Computed values

In1 Ni6 Sb1 (#225), interstitial H (H$_{i}$) / r2SCAN meta-GGA / binding energy of one added H atom 0.40 eV / volume that one added H atom takes up 1.7 Å³